compound	case	functional	Si-P Wiberg bond order (bond to the leaving group)	intrinsic atomic orbital charge on the central Si [e]	intrinsic atomic orbital charge on the leaving P [e]	Si-O Wiberg bond order (new bond)
first intermediate in the aqueous cleavage of the Si-P bond of SiF3-PH2 (a cluster model of phosphorus-doped silicon) by OH⁻	3 further explicit waters, etchant at 1 mol/L, associative path; at this point: adduct	ωB97M-V/SMD//B3LYP-D4	0.86	1.74	-0.25	0.70